{"compound": "GaHf2NbO8", "space_group": "I-4", "method": "r2SCAN", "atomic volume [Å³ per atom]": 11}